First-principles data

[r2SCAN+rVV10 with HSE06 band edges] In(101)–rock salt-type NaF(001) interface: Schottky barrier Φn = 3.23 eV
[derived from HSE06 and from an estimate of the branch point (r2SCAN+rVV10)] Ca₄As₂O in No. 122: shifted BPE referenced to the top of the valence band = 0.979 eV